Simulation summary

| Compound | Symmetry | Case | Method | Remark | Result |
|---|---|---|---|---|---|
| amorphous HfO2 film on amorphous Al2O3 | - | Hf atom (bonded to 5 O at 2.01 to 2.26 Å; 2.0 Å from the defect's centre; 2.1 Å into the amorphous HfO2 from the interface) at an O vacancy (charge +1; spin moment 1 μB; 3.1 Å into the amorphous HfO2 from the interface) in a stack | PBEsol ΔSCF on HSE06 geometries | atoms' shifts narrowly missed their lab check; one small model of the interface; the frozen core made Hf's shifts 21% too large in test molecules | initial-state part of the Hf 4f shift (relative to the same atom without the defect) 0.80 eV; final-state (screening) part of the Hf 4f shift (relative to the same atom without the defect) -0.49 eV |
| monoclinic HfO2(001) slab supported on non-crystalline SiO2 | - | Hf atom (bonded to 6 O at 2.02 to 2.22 Å; 2.4 Å from the defect's centre; 1.5 Å into the monoclinic HfO2 from the interface) at an O vacancy (charge -1; spin moment 1 μB; 0.2 Å into the monoclinic HfO2 from the interface) in a stack | PBEsol ΔSCF on HSE06 geometries | atoms' shifts narrowly missed their lab check; one small model of the interface; the frozen core made Hf's shifts 21% too large in test molecules | initial-state part of the Hf 4f shift (relative to the same atom without the defect) -0.74 eV; final-state (screening) part of the Hf 4f shift (relative to the same atom without the defect) -0.45 eV |
| ordered Hf0.5Zr0.5O2 | Pc | complex of an oxygen-site vacancy and interstitial hydrogen, polar orthorhombic phase, Hf and Zr in alternate (001) planes, charge -3, on the O site with 2 Zr at 2.04 to 2.16 Å and 1 Hf at 2.13 Å, atom: Hf with 1 H at 2.04 Å and 6 O at 2.04 to 2.22 Å, 2.0 Å from the defect | r²SCAN ΔSCF | such values missed their lab check, which had only other elements; the frozen core may make Hf's shifts 10 to 20% too large | initial-state part of the Hf 4f shift (relative to the perfect crystal) -0.28 eV |
| orthorhombic Hf0.5Zr0.5O2(100) on amorphous SiO2 | - | Hf atom (bonded to 6 O at 2.10 to 2.34 Å and 1 Si at 2.83 Å; 1.9 Å from the defect's centre; 1.3 Å into the orthorhombic Hf0.5Zr0.5O2 from the interface) at an O vacancy (charge -1; spin moment 1 μB; 0.3 Å into the orthorhombic Hf0.5Zr0.5O2 from the interface) in a stack | PBEsol ΔSCF on HSE06 geometries | atoms' shifts narrowly missed their lab check; one small model of the interface; the alloy is an ordered stand-in; the frozen core made Hf's shifts 21% too large in test molecules | initial-state part of the Hf 4f shift (relative to the mean line inside the orthorhombic Hf0.5Zr0.5O2 without the defect) -0.40 eV; final-state (screening) part of the Hf 4f shift (relative to the mean line inside the orthorhombic Hf0.5Zr0.5O2 without the defect) -0.50 eV |